{"formula": "MnS", "sg": "No. 166", "case": "neutral missing manganese atom, supercell size: 28 atoms", "xc": "r²SCAN+rVV10", "remark": "doubtful: the moment doesn't fit the electron count, so bands are partly filled on this k-mesh", "net spin magnetic moment per cell [μ_B]": 3.249, "largest local spin magnetic moment μ_spin [μ_B]": 4.277}
{"formula": "Al₃N₆Sc₂Y", "sg": "No. 10", "xc": "PET-MAD-S 1.6 (machine-learned potential)", "remark": "doubtful: the cell and its end members may not have kept one structure", "ΔE_mix vs. P2/m YSc₅N₆ and P2/m YAl₅N₆ [meV/atom]": 154.3}
{"formula": "SiTh", "sg": "No. 194", "case": "neutral missing thorium atom, supercell size: 32 atoms", "xc": "r²SCAN", "density of states within about 0.4 eV of the Fermi energy [states/eV per atom]": 0.765}
{"formula": "LiBiO3", "sg": "R-3c", "case": "(11-20) surface, 8.1 Å film", "xc": "PBEsol", "calculated smallest direct gap [eV]": 0.231, "experiment": "bulk LiBiO3 (Pccn): optical gap 1.63 eV (diffuse reflectance)"}
{"formula": "Mo₂Si₈TaW(010) surface", "sg": "No. 35", "case": "7.9 Å thick film", "xc": "PBE", "remark": "doubtful: it includes the strain energy of another functional's geometry", "specific surface energy [J m-2]": 2.20}
{"formula": "Al₄As₂InP₃", "sg": "No. 160", "xc": "PBE", "speed of sound (shear waves, polycrystal) [km/s]": 3.465, "elastic-constant Debye temperature TD [K]": 403.5}
{"formula": "Y2In", "sg": "P63/mmc", "case": "(11-20) surface, 5.3 Å film", "xc": "vdW-DF-C09", "density of states within about 0.2 eV of the Fermi energy [states/eV per atom]": 1.498}
{"formula": "HfO₈Zr₃", "sg": "No. 21", "xc": "r²SCAN+rVV10", "remark": "doubtful: it includes the strain energy of another functional's geometry", "formation energy per atom [eV/atom]": -3.82}
{"formula": "Mg4Te3S", "sg": "Pm-3m", "xc": "PBEsol", "hole effective mass (harmonic mean over directions) [m_0]": 0.314, "GH [GPa]": 35.89, "Young's modulus E in the Hill approximation [GPa]": 88.36, "ω_max(Γ) of the simulation cell [1/cm]": 225.5, "Hill-averaged Poisson ratio": 0.231, "longitudinal sound speed in the polycrystalline material [km/s]": 4.800}
{"formula": "AlAs₃In₂", "sg": "No. 8", "case": "neutral missing indium atom, supercell size: 30 atoms", "xc": "HSE06", "remark": "doubtful: the k-mesh, or the interpolation on it, may be too coarse", "calculated largest gap near EF [eV]": 0.278, "calculated occupied-unoccupied gap [eV]": 0.113, "net spin magnetic moment per cell [μ_B]": 3, "largest local spin magnetic moment μ_spin [μ_B]": 0.317}
{"formula": "Pt3Cd", "sg": "Pm-3m", "xc": "r²SCAN", "remark": "doubtful", "mean carrier speed at the Fermi energy [10⁵ m/s]": 4.155}
{"formula": "CGeSi₂", "sg": "No. 160", "xc": "PBE", "a-axis lattice constant [angstrom]": 3.457, "c-axis length [angstrom]": 17.87}
{"formula": "Cd₂SSe", "sg": "No. 166", "case": "arsenic incorporated on the sulfur sublattice, 1-in-7 replacement", "xc": "PBEsol", "substitutional energy [eV]": 1.81}
{"formula": "Cu₂NiSn(100) surface", "sg": "No. 31", "case": "4.3 Å thick film", "xc": "PBE", "density of states within about 0.2 eV of the Fermi energy [states/eV per atom]": 0.592}
{"formula": "WMoO6", "sg": "P4mm", "case": "neutral Mo vacancy, 32-atom cell", "xc": "PBEsol", "average outward relaxation of the first-neighbor shell around the defect [angstrom]": -0.141, "displacement d_max of the most displaced host atom [angstrom]": 0.876}
{"formula": "As₄In₈N₂PSb", "sg": "No. 1", "xc": "PET-MAD-S 1.6 (machine-learned potential)", "B0 [GPa]": 64}